Simulation summary

At the HISS level, Zr2Ir3PtSi4 (No. 115) shows a density of states within about 0.4 eV of the Fermi level of 0.261 states/eV per atom.
At the HSE06 level, Ca3Au9Sn2 (C2/m) shows a density of states within about 0.4 eV of the Fermi level of 0.319 states/eV per atom.
According to HSE12s, a neutral He_i center in HfAuAl (No. 157) (supercell of 27 atoms) has a density of states within about 0.4 eV of the Fermi level of 0.282 states/eV per atom.
At the r2SCAN+SOC level, a vanadium-for-platinum substitution in fluorite-type platinum dialuminide (No. 225) (on 1 of 8 sublattice sites) shows a density of states within about 0.4 eV of the Fermi level of 0.394 states/eV per atom, a net spin moment of the cell of 4.365 μB, a largest spin moment on one atom of 2.861 μB and a largest orbital moment on one atom, in size of 0.022 μB.
According to vdW-DF-cx, BaAu2In (No. 166) has a density of states within about 0.4 eV of the Fermi level of 0.531 states/eV per atom.
According to BEEF-vdW, RhCo3 (No. 194) has a density of states within about 0.4 eV of the Fermi level of 1.089 states/eV per atom, a spin polarisation near the Fermi level of -37.35 % and a largest spin moment on one atom of 1.776 μB.
According to PBEsol, a neutral C_i center in Zr3Ta2WC6 (No. 1) (supercell of 36 atoms) has a density of states within about 0.4 eV of the Fermi level of 0.289 states/eV per atom.
According to r2SCAN+SOC, a Sb_Pd center in Pd3In (No. 221) (on 1 of 24 sublattice sites) has a density of states within about 0.4 eV of the Fermi level of 0.415 states/eV per atom.
At the PBEsol level, a neutral Te vacancy (7-fold site) in Sc7Ge2Te2 (Imm2) (33-atom cell) shows a density of states within about 0.4 eV of the Fermi level of 1.067 states/eV per atom.
At the HISS level, a Zn_Ga center (9-fold site) in YPd6Ga4 (No. 187) (on 1 of 12 sublattice sites) shows a density of states within about 0.4 eV of the Fermi level of 0.317 states/eV per atom.
According to r²SCAN, a neutral Pt-on-Y antisite (next to 5 Ga and 2 Pt) in Y4PtGa3 (Cm) (32-atom cell) has a density of states within about 0.4 eV of the Fermi level of 0.655 states/eV per atom.
At the mBEEF level, NbFe (Pm-3m) shows a density of states within about 0.4 eV of the Fermi level of 0.826 states/eV per atom, a spin polarisation near the Fermi level of 40.69 % and a largest spin moment on one atom of 1.818 μB.
According to HSE06, a neutral Hf vacancy (site 4 of 4) in Hf4CN3 (C2/m) (48-atom cell) has a density of states within about 0.4 eV of the Fermi level of 0.195 states/eV per atom.
According to r²SCAN, a Mn_Al center (6-fold site) in delta-Al3Ni2 (on 1 of 18 sublattice sites) has a density of states within about 0.4 eV of the Fermi level of 0.302 states/eV per atom, a spin polarisation near the Fermi level of 2.37 %, a net spin moment of the cell of 4.491 μB and a largest spin moment on one atom of 3.857 μB.
At the HSE06 level, a neutral Cu_La center in La2Ir3CuAl4 (No. 21) (supercell of 30 atoms) shows a density of states within about 0.4 eV of the Fermi level of 0.478 states/eV per atom.
According to PBEsol, Sn substituting for Ge in PdNiGe (P4/nmm) (1 in 8) has a density of states within about 0.4 eV of the Fermi level of 0.239 states/eV per atom.
At the HISS level, a neutral Vac_Hf center in Ti2HfNb2C5 (No. 160) (supercell of 40 atoms) shows a density of states within about 0.4 eV of the Fermi level of 0.193 states/eV per atom.
At the vdW-DF2 level, Rb substituting for Sr in SrCuP (P-6m2) (1 in 8) shows a density of states within about 0.4 eV of the Fermi level of 0.181 states/eV per atom.
According to OFR2, a neutral W_Mo center in WTiMo2Te8 (No. 187) (supercell of 48 atoms) has a density of states within about 0.4 eV of the Fermi level of 0.269 states/eV per atom.
According to r²SCAN, Ge substituting for Si in Hf2Cr3Si (P63/mmc) (25% Ge) has a density of states within about 0.4 eV of the Fermi level of 0.875 states/eV per atom.
According to r²SCAN, Ag6Al5 (Cm) has a density of states within about 0.4 eV of the Fermi level of 0.301 states/eV per atom.
At the PBEsol level, a neutral Mg_Pd center in Mg5Pd (No. 157) (supercell of 72 atoms) shows a density of states within about 0.4 eV of the Fermi level of 0.368 states/eV per atom.
According to HSE06, a neutral C_i center in Nb8Rh (No. 139) (supercell of 27 atoms) has a density of states within about 0.4 eV of the Fermi level of 0.662 states/eV per atom.
According to HISS, Mg2NiGa8 (P4/mmm) has a density of states within about 0.4 eV of the Fermi level of 0.290 states/eV per atom.